First-principles data

Task: estimate the DFT-PBEsol result for PtPd2Zn6 (C2/m).
Answer: density 10.69 g/cm³, mean distance to the nearest neighbour 2.566 Å, lattice constant a 8.872 Å, lattice constant b 3.838 Å, lattice constant c 7.971 Å and β of the conventional cell 113.7 °

Task: estimate the PET-OMat-S (machine-learned potential) result for Ga4V5 (I4/mmm, No. 139).
Answer: bulk modulus 127 GPa

Q: What does PET-OMat-S (machine-learned potential) give for Fe5Si (Cmmm, No. 65)?
A: The formation energy is -0.18 eV per atom.

Q: What does DFT-PBEsol give for AuAgRb2H6 (I4/mmm, No. 139) (remark: without LO-TO splitting)?
A: The highest zone-center phonon frequency is 1797 cm⁻¹.